Simulation summary

We ran HSE06 on the CaMg$_{3}$(10-11) surface (P6$_{3}$/mmc) (film thickness 3.9 Å) (remark: doubtful) and found that its density of states within about 0.2 eV of the Fermi energy is 0.522 states/eV per atom.

When the (11-20) surface of Mg7Pd2Ag (P3m1) (9.2 Å film) is calculated with optPBE-vdW (remark: doubtful), the density of states within about 0.2 eV of the Fermi energy is 0.439 states/eV per atom.

We ran r2SCAN+SOC on the WMo$_{2}$Ge$_{6}$(0 1 0) surface (Immm) (film thickness 4.1 Å) and found that its density of states within about 0.2 eV of the Fermi energy is 1.068 states/eV per atom.

When the (311) surface of Ag (Fm-3m) (15.9 Å film) is calculated with PBEsol, the density of states within about 0.2 eV of the Fermi energy is 0.278 states/eV per atom.

We ran r2SCAN on the TaWGe(10-10) surface (P-62m) (film thickness 18.3 Å) and found that its density of states within about 0.2 eV of the Fermi energy is 0.436 states/eV per atom.

We ran LDA on a slab model of the (101) surface of IrAuSn$_{4}$ (approx. thickness: 11 Å, orientation: {111} (parent cubic basis), substitution: Pb for outermost Sn) and found that its density of states within about 0.2 eV of the Fermi energy is 0.413 states/eV per atom.

We ran r2SCAN on a slab model of the (110) surface of Y$_{4}$RuCu$_{3}$ (around 7 Å in thickness) and found that its density of states within about 0.2 eV of the Fermi energy is 0.745 states/eV per atom.

When a slab model of the (001) surface of Pt$_{3}$AgCu$_{8}$ (approx. thickness: 13 Å, orientation: {111} (parent cubic basis), substitution: Ir for outermost Cu) is calculated with r2SCAN (remark: doubtful: the cells may differ in a second way, such as a distortion that only some of them made, so their differences needn't come from the stated change), the density of states within about 0.2 eV of the Fermi energy is 0.640 states/eV per atom.